{"formula": "TiNiSb", "sg": "F-43m", "xc": "r2SCAN+rVV10", "bulk modulus [GPa]": 138}
{"formula": "Ta2Sc2SrBa3O12", "sg": "P21/m, no. 11", "xc": "DFT (r2SCAN)", "volume [Å^3/atom]": 13.8}
{"formula": "Ga3InSe4", "sg": "P3m1, no. 156", "case": "carriers: holes", "xc": "PBEsol, with HSE06's band energies", "acoustic scattering fraction of the p-type resistivity ρac/ρ (nearest 5%) [%]": 5, "HSE06 valence-band density-of-states mass [m0]": 0.73}
{"formula": "Zn3SiAs2Se2(114) surface", "sg": "P-4m2, no. 115", "xc": "DFT (r2SCAN)", "ionization potential (IP) [eV]": 5.49}
{"formula": "Gd2Y2O4TeF2", "sg": "I4/mmm", "xc": "hybrid DFT (HSE06)", "formation energy from the elements [eV/atom]": -3.59}
{"formula": "GaAuO2", "sg": "R-3m, no. 166", "xc": "DFT (r2SCAN)", "net spin moment [μB/atom]": 0.00}
{"formula": "Re2C(10-11) surface", "sg": "P63/mmc, no. 194", "xc": "DFT (r2SCAN)", "vacuum work function [eV]": 5.07}
{"formula": "Pb3Bi4O9", "sg": "R3", "case": "(3-1-21) surface", "xc": "DFT (r2SCAN)", "surface energy [J/m2]": 0.23}
{"formula": "Ru4PrB4(130) surface", "sg": "P42/n, no. 86", "xc": "DFT (LDA)", "vacuum work function [eV]": 4.81}
{"formula": "Sb5Te4(10-13) surface", "sg": "P-3m1, no. 164", "xc": "r2SCAN+rVV10", "surface energy [J/m2]": 0.37}
{"formula": "Si5As3H3", "sg": "P63, no. 173", "xc": "DFT (r2SCAN)", "net spin moment [μB/atom]": 0.00}
{"formula": "BiHg5Li3", "sg": "P-62m, no. 189", "xc": "DFT (PBEsol)", "formation energy from the elements [eV/atom]": -0.27}